DFT results

TiAlN2 [I41/amd], I migration by the interstitial mechanism, at rest I takes a site of N and pushes that atom out, at the highest saddle for diffusion in three dimensions, I next to 4 N and 2 Al and 2 Ti, host Al displaced off the lattice sites by r²SCAN => shortest I-N distance 2.09 Å, shortest I-Al distance 2.28 Å, shortest I-Ti distance 2.38 Å, distance of I from the nearest ideal Al site (a vacated one) 1.10 Å, length of I's hop 1.27 Å
tantalum at the Σ19 (331)[1$\bar{1}$0] symmetric tilt grain boundary in face-centered cubic copper, substituting on the most compressed Cu site, one solute atom per 1.11 nm² by r²SCAN (remark: this method missed its lab check) => segregation energy from a substitutional site in bulk Cu (negative if bound) 0.13 eV
anatase TiO$_{2}$, aluminum dopant on a titanium site, net spin 1 μB at charge 0 and 0 μB at charge -1 by HISS + one-dimensional multiphonon theory with HSE06 coupling (remark: the same atoms are lower as another defect; the carrier changes its orbital on the way; the host also self-traps holes; from an extrapolated curve; near or past the s-wave limit, so it only shows fast capture; such values missed their lab check badly, and real capture can be far faster) => direct multiphonon capture cross-section at 300 K (hole capture at charge -1) 5.7e-14 cm²
aniline adsorbed on hydroxylated tetragonal SrTiO3(001), SrO-ended, with 3.3 OH that bridge two Sr and 3.3 lattice OH per nm², coverage 0.83 per nm², intact by RPBE-D3//r²SCAN+rVV10 (remark: not checked against measurements; the real surface's reconstruction is left out; the surface is metastable, as it has a lower form; a bond of the surface opens) => adsorption energy (negative if bound) -1.00 eV
zinc-blende Si$_{0.5}$Ge$_{0.5}$ [#216], nickel dopant on a silicon site, an ordered alloy, charge +1, spin 1/2, about C3v symmetry, nucleus: Ge with 4 Si at 2.40 Å, 6.04 Å from the atom with the most spin, mean of 3 alike by PBEsol on HSE06 geometries (remark: sensitive to the k-mesh; the isotropic part lacks core polarization) => isotropic ⁷³Ge hyperfine coupling a -5.06 MHz, axial ⁷³Ge hyperfine coupling b (A∥ = a + 2b) -1.53 MHz
the reactant complex of the gas-phase protolysis RhH2Cl + H2 → RhH3 + HCl, singlet by ωB97X-D3(BJ) => H-Cl distance (bond that the reaction forms) 3.86 Å, H-Cl Mayer bond order (bond that the reaction forms) 0.03
elementary step CH$_{3}$CH(CH$_{3}$)OH* → CH$_{3}$C(CH$_{3}$)OH* + H* on CO-covered Ir(111) with 7.8 preadsorbed CO per nm², 1.03 nm² cell by harmonic transition-state theory on optB88-vdW//rev-vdW-DF2 (remark: the same calculation in rev-vdW-DF2 missed its lab check on clean surfaces' barriers; the barrier may be too high, as the path starts above the reactants' lowest state; the layer rearranges into a higher form than its reference, and a lower one may exist; the barrier may be too low, as DFT didn't follow the whole path; any barrier to entering the layer is left out; may be too fast, as any rise to the separated fragments isn't counted) => log10 of the reaction probability per collision from the gas (300 °C, if the layer doesn't block it) -4.8
amorphous In-Zn oxide (In:Zn = 5:1), Zn atom (neighbours O at 1.89, 1.98 and 2.02 Å; H at 1.69 Å; nearest metal In at 2.88 Å; 1.69 Å from the defect) at interstitial H (charge -1; as H on metal; nearest metals Zn at 1.7 Å, In at 2.0 Å, Zn at 2.5 Å, Zn at 3.2 Å and In at 3.3 Å) by HSE06 on r²SCAN geometries (remark: such values missed their lab check; a learned potential made the glass; usually not the lowest form at this charge) => quadrupole coupling C_Q of ⁶⁷Zn 14.8 MHz, field-gradient asymmetry η 0.85
amorphous InGaZnO4 with 6.9 OH per nm², gain peak (mostly the O-H stretch of OH bonded to two Zn) in the infrared difference spectrum (after less before, reacting groups only, field normal to the surface, 20 cm-1 line width) of the step O-H* + O-SiH2(NHtBu)* → (O)2SiH2* + tBuNH2 (earlier: SiH2(NHtBu)2 binds at O-H and loses NHtBu as tBuNH2), 1.2 nm² cell by r²SCAN+rVV10 (remark: not checked against measurements; one small patch, and a learned potential made the glass; the product may have lower forms) => infrared intensity gained (per cell, as that of one line of the same height) 32 km/mol
dissociation of adsorbed SiHCl$_{3}$ into SiHCl$_{2}$* and Cl* on Si-terminated MoSi$_{2}$(112) (tetragonal phase) bearing 8.1 CO per nm², 1.24 nm² cell by harmonic transition-state theory on RPBE//rev-vdW-DF2 (remark: the surface itself rearranges; the layer rearranges into a lower form than its reference; an adsorbed state may be short-lived; the layer has a lower arrangement that the search missed; the barrier may be too high, as the path starts above the reactants' lowest state; counts from the reactant's rearranged layer; the top may be too high, as its layer is in a higher form than the reactant's; may include a further rebuilding of the surface; a lower path, on which other bonds change too, may exist; may be too fast, as any rise to the separated fragments isn't counted; the reactant is unbound in this method, so this means little) => log10 of the forward rate constant in s⁻¹ (200 °C) -1.6, log10 of the forward rate constant in s⁻¹ (300 °C) 0.7, log10 of the forward rate constant in s⁻¹ (400 °C) 2.4
the gas-phase protolysis RhCp(CO)2 + HBr → RhBr(CO)2 + CpH by transition-state theory with Eckart tunneling on PBE0-D3(BJ)//ωB97X-D3(BJ) (remark: the same calculation in ωB97M-V missed its lab check on rates; a lower saddle may exist) => log10 of the rate constant in cm³ molecule⁻¹ s⁻¹ (100 °C, high-pressure limit) -25.4, log10 of the rate constant in cm³ molecule⁻¹ s⁻¹ (200 °C, high-pressure limit) -23.0, log10 of the rate constant in cm³ molecule⁻¹ s⁻¹ (300 °C, high-pressure limit) -21.4, log10 of the rate constant in cm³ molecule⁻¹ s⁻¹ (400 °C, high-pressure limit) -20.2
cleavage of Si-O in Si(CH$_{2}$OH)(OH)$_{2}$-OSiH$_{3}$ by F⁻ in water, Si(CH$_{2}$OH)(OH)$_{2}$-OSiH$_{3}$ being a cluster model of either a low-k film or a silane monolayer, 3 further explicit waters, etchant at 1 mol/L, associative path by r²SCAN-D4/SMD//B3LYP-D4 (remark: this method missed its lab check; the change with temperature is unreliable) => log10 of the Eyring rate per bond in s⁻¹ (80 °C, 1 mol/L of etchant) 4.6